rhombohedral Ga4N3P [R3m, no. 160], neutral Ga-site vacancy (VGa) (site 2 of 4), 32 atoms/cell
functional: r2SCAN meta-GGA
average outward relaxation of the first-neighbor shell around the defect: 0.169 angstrom
largest displacement magnitude among host-lattice atoms: 0.198 angstrom

tetragonal Ca2Pt4CuSi3 [P-4m2, no. 115], neutral Ca on the Si site (CaSi) (4-fold site), 30 atoms/cell
functional: r2SCAN meta-GGA
average outward relaxation of the first-neighbor shell around the defect: 0.281 angstrom
largest displacement magnitude among host-lattice atoms: 0.284 angstrom

monoclinic Y4RuIr [C2/c, no. 15], neutral Ru-site vacancy (VRu), 24 atoms/cell
functional: r2SCAN meta-GGA
average outward relaxation of the first-neighbor shell around the defect: 0.059 angstrom
largest displacement magnitude among host-lattice atoms: 0.329 angstrom

trigonal BaYCu2Ge2 [P-3m1, no. 164], neutral Y-site vacancy (VY), 24 atoms/cell
functional: r2SCAN meta-GGA
average outward relaxation of the first-neighbor shell around the defect: -0.134 angstrom
largest displacement magnitude among host-lattice atoms: 0.171 angstrom

tetragonal PtCuAl6 [P4/mmm, no. 123], neutral Cu-site vacancy (VCu), 32 atoms/cell
functional: r2SCAN meta-GGA
average outward relaxation of the first-neighbor shell around the defect: -0.029 angstrom
largest displacement magnitude among host-lattice atoms: 0.105 angstrom

tetragonal Ba2Pt4NiGe3 [P-4m2, no. 115], neutral Ge-site vacancy (VGe) (5-fold site), 30 atoms/cell
functional: r2SCAN meta-GGA
average outward relaxation of the first-neighbor shell around the defect: 0.384 angstrom
largest displacement magnitude among host-lattice atoms: 0.580 angstrom

trigonal HfPtS4 [P-3m1, no. 164], neutral Pt-site vacancy (VPt), 24 atoms/cell
functional: r2SCAN+D3(BJ)
average outward relaxation of the first-neighbor shell around the defect: -0.155 angstrom
largest displacement magnitude among host-lattice atoms: 0.844 angstrom

hexagonal Sc2PdGa3 [P63/mmc, no. 194], neutral Sc-site vacancy (VSc), 36 atoms/cell
functional: r2SCAN meta-GGA
average outward relaxation of the first-neighbor shell around the defect: -0.025 angstrom
largest displacement magnitude among host-lattice atoms: 0.266 angstrom

tetragonal FrRb3Te2 [P-4m2, no. 115], neutral Rb-site vacancy (VRb) (site 1 of 3), 24 atoms/cell
functional: r2SCAN meta-GGA
average outward relaxation of the first-neighbor shell around the defect: 0.172 angstrom
largest displacement magnitude among host-lattice atoms: 0.205 angstrom

rhombohedral MgCdIn4O8 [R3m, no. 160], neutral Mg on the In site (MgIn) (6-fold site), 28 atoms/cell
functional: r2SCAN meta-GGA
average outward relaxation of the first-neighbor shell around the defect: -0.041 angstrom
largest displacement magnitude among host-lattice atoms: 0.088 angstrom

cubic AgCu4In [F-43m, no. 216], neutral In on the Cu site (InCu), 24 atoms/cell
functional: r2SCAN meta-GGA
average outward relaxation of the first-neighbor shell around the defect: 0.075 angstrom
largest displacement magnitude among host-lattice atoms: 0.125 angstrom

orthorhombic Sc6Ag5Bi [Immm, no. 71], neutral Sc-site vacancy (VSc) (next to 7 Ag, 1 Bi and 6 Sc), 24 atoms/cell
functional: r2SCAN meta-GGA
average outward relaxation of the first-neighbor shell around the defect: 0.032 angstrom
largest displacement magnitude among host-lattice atoms: 0.713 angstrom

monoclinic Sr2WAgO6 [C2/m, no. 12], neutral O-site vacancy (VO) (next to 1 W), 30 atoms/cell
functional: r2SCAN meta-GGA
average outward relaxation of the first-neighbor shell around the defect: 0.146 angstrom
largest displacement magnitude among host-lattice atoms: 0.559 angstrom

trigonal Sc3N2 [P-3m1, no. 164], neutral N-site vacancy (VN), 35 atoms/cell
functional: r2SCAN meta-GGA
average outward relaxation of the first-neighbor shell around the defect: 0.080 angstrom
largest displacement magnitude among host-lattice atoms: 0.088 angstrom

SnGe15 [R3m], neutral Ge vacancy (site 2 of 15), 48-atom cell
functional: r2SCAN meta-GGA
average outward relaxation of the first-neighbor shell around the defect: -0.323 angstrom
largest displacement magnitude among host-lattice atoms: 0.453 angstrom

orthorhombic Ba2VN3 [Cmcm, no. 63], neutral N-site vacancy (v_N) (5-fold site), 36 atoms/cell
functional: r2SCAN meta-GGA
average outward relaxation of the first-neighbor shell around the defect: 0.238 angstrom
largest displacement magnitude among host-lattice atoms: 0.256 angstrom